With r²SCAN, we obtain for Ge₂Ru₃O₁₀ (No. 65) a magnetic moment per atom of 0.0 μB per atom.